First-principles data

1. ordered Sn0.5Ge0.5O2 (P2_1/c), (001) face, film 9.8 angstroms in thickness: PBEsol γ_surf 1.44 J/m2
2. 15R-ZnS, (11-20) face, film 5.8 angstroms in thickness: PBE γ_surf 0.43 J/m2
3. ordered RbCl0.5Br0.5 (P4/mmm), (110) face, film 8.7 angstroms in thickness: PW91 (remark: doubtful: it includes the strain energy of another functional's geometry) γ_surf 0.16 J/m2
4. TaWMo (Cmmm), (010) face, film 20.3 angstroms in thickness: PBE γ_surf 2.97 J/m2
5. TiTaC2 (P4/mmm), (110) face, film 11.0 angstroms in thickness: PBE γ_surf 1.55 J/m2
6. B20 MnSi (P2_13), (001) face, film 6.7 angstroms in thickness: PBEsol γ_surf 2.45 J/m2
7. Pd4S (P-42_1c), (100) face, film 5.1 angstroms in thickness: PBEsol γ_surf 1.21 J/m2
8. pyrite-type PdSb2, (111) face, film 3.7 angstroms in thickness: PET-OMat-S (machine-learned potential) γ_surf 0.35 J/m2
9. ordered MgSe0.4Te0.6 (C2/m), (100) face, film 4.6 angstroms in thickness: CHGNet 0.3.0 (machine-learned potential) γ_surf 0.17 J/m2
10. NaCoF4 (Cmmm), (010) face, film 3.6 angstroms in thickness: PET-OMat-S (machine-learned potential) γ_surf 0.20 J/m2
11. ordered Sc0.6In0.4N (C2/m), (100) face, film 13.8 angstroms in thickness: PET-OMAD-S (machine-learned potential) γ_surf 2.44 J/m2
12. PtCuAl3 (P3m1), (11-20) surface, 4.2 Å film: PBE γ_surf 1.21 J/m2
13. V2N (I4_1/amd), (110) face, film 5.6 angstroms in thickness: PBE (remark: doubtful: it includes the strain energy of another functional's geometry) γ_surf 2.76 J/m2
14. Co2Ni3 (Immm), (001) face, film 12.2 angstroms in thickness: PBEsol γ_surf 2.97 J/m2
15. TiMoN2 (P-3m1), (10-10) face, film 9.8 angstroms in thickness: LDA (remark: doubtful: it includes the strain energy of another functional's geometry) γ_surf 2.40 J/m2
16. BaPI (Cc), (010) face, film 10.2 angstroms in thickness: r2SCAN (remark: doubtful: the cells may differ in a second way, such as a distortion that only some of them made, so their differences needn't come from the stated change) γ_surf -0.43 J/m2
17. Ti2N2O (Cmc2_1), (010) face, film 6.0 angstroms in thickness: LDA (remark: doubtful: it includes the strain energy of another functional's geometry) γ_surf 1.57 J/m2
18. monoclinic ZrO2, (010) face, film 7.8 angstroms in thickness: PBE (remark: doubtful: it includes the strain energy of another functional's geometry) γ_surf 2.22 J/m2; vs measured: ZrO2 (monoclinic, P21/c): mean surface energy = 2.9 J/m² (surface enthalpy, hydrated surface, averaged over facets, calorimetry on nanoparticles)
19. AgZn2 (P6_3/mmc), (10-10) face, film 8.8 angstroms in thickness: MACE-MPA-0 (machine-learned potential) γ_surf 0.73 J/m2
20. ordered Nb0.5Ta0.5Si (Amm2), (010) face, film 4.9 angstroms in thickness: PBE γ_surf 2.09 J/m2
21. low cristobalite (SiO2), (001) face, film 8.6 angstroms in thickness: PBE (remark: doubtful: it includes the strain energy of another functional's geometry) γ_surf 2.01 J/m2; vs measured: SiO2 (phase not stated): mean surface energy = 0.3 J/m²
22. FeB-type TiSi (Pnma), (010) face, film 7.2 angstroms in thickness: WC (remark: doubtful: it includes the strain energy of another functional's geometry) γ_surf 2.21 J/m2
23. tetragonal WO3 (P4/ncc), (100) face, film 13.2 angstroms in thickness: PBE (remark: doubtful: it includes the strain energy of another functional's geometry) γ_surf 0.88 J/m2
24. alpha-quartz GeO2 (P3221), (0001) surface, 9.5 Å film: r2SCAN (remark: doubtful: it includes the strain energy of another functional's geometry) γ_surf 1.15 J/m2
25. SrCa3O4 (C2/m), (010) surface, 3.4 Å film: PBE+D3 (remark: doubtful: it includes the strain energy of another functional's geometry) γ_surf 1.32 J/m2
26. TiO2 (Pnma), (001) face, film 4.5 angstroms in thickness: PBEsol γ_surf 0.80 J/m2; vs measured: TiO2 (rutile, P42/mnm): mean surface energy = 2.2 J/m² (calorimetry)
27. Pd5Cu2 (C2/m), (100) face, film 16.4 angstroms in thickness: PET-OMat-S (machine-learned potential) γ_surf 1.52 J/m2
28. ordered Al0.5Ga0.5As (Cm), (010) face, film 7.9 angstroms in thickness: r2SCAN (remark: doubtful: it includes the strain energy of another functional's geometry) γ_surf 0.70 J/m2
29. CoNiCu (I4mm), (100) face, film 3.7 angstroms in thickness: PBE (remark: doubtful: it includes the strain energy of another functional's geometry) γ_surf 2.44 J/m2
30. W2MoSi6 (C222), (001) face, film 6.6 angstroms in thickness: SevenNet-l3i5 (machine-learned potential) γ_surf 1.39 J/m2
31. rocksalt MgS (Fm-3m), (001) face, film 7.8 angstroms in thickness: PET-OMat-S (machine-learned potential) γ_surf 0.40 J/m2
32. rocksalt ZrC, (110) face, film 9.9 angstroms in thickness: r2SCAN γ_surf 3.43 J/m2; vs measured: ZrC (Fm-3m): mean surface energy = 0.9 J/m²